Computed values

- trigonal TiSiC2 (P3m1, trigonal), in the unit cell of NbSiC2: hybrid DFT (HSE06) calculated band gap 1.64 eV
- TaWS4 (P-3m1), +1.2% biaxial strain in the (0001) plane: PBE+D3(BJ) calculated band gap 0.00 eV
- Co2Pd (P-3m1), +1.5% uniaxial strain along [0001]: DFT-PBE calculated band gap 0.00 eV
- orthorhombic ordered Ta0.5Nb0.5P (Imm2, orthorhombic), (001)-plane biaxial strain: +2%: WC calculated band gap 0.00 eV
- HfZrSe4 (C2/m), +0.5% biaxial strain in the (100) plane: PBE+D3(BJ) calculated band gap 0.15 eV
- monoclinic FePS3 (C2/m, monoclinic), (001)-plane biaxial strain: +2.25%: r2SCAN+rVV10 calculated band gap 0.00 eV
- Zn3FeBr8, atomically thin sheet: DFT-PBEsol calculated band gap 0.00 eV
- cubic ZrO2: HSE06@PBE calculated band gap 5.47 eV; vs expt.: band gap 5.7 eV (cubic)
- cubic SnS2 (Fd-3m, cubic), (001)-plane biaxial strain: -0.5%: HSE06@PBE calculated band gap 1.99 eV; vs expt.: SnS2 (P-3m1): band gap 2.2 eV (n-type)
- rhombohedral Ba2SnTiO6 (R-3m, rhombohedral), in the unit cell of Pb2SnTiO6: GW (G₀W₀@PBEsol) calculated band gap 4.51 eV
- Al2TaNbO8 (Cm), -0.75% biaxial strain in the (001) plane: DFT-PBE calculated band gap 3.67 eV
- hexagonal AlBNAs (P-6m2, hexagonal), external pressure of 0.5 GPa: PBE+D4 (remark: doubtful: the k-points may have missed a band edge, or a crossing of bands) calculated band gap 0.16 eV
- hexagonal Li3As (P63/mmc, hexagonal), in the unit cell of Li3Sb: GLLB-SC calculated band gap 2.25 eV
- tetragonal NaZn4As3 (P4/mmm, tetragonal): DFT-PBEsol (remark: doubtful: the gap is so narrow that the bands may be crossed or inverted) calculated band gap 0.04 eV
- trigonal ordered AlP0.5As0.5 (P3m1, trigonal), (11-20)-plane biaxial strain: -4.5%: DFT (r2SCAN) calculated band gap 1.07 eV
- K2LiLuCl6 (R-3m): hybrid DFT (HSE06) calculated band gap 6.44 eV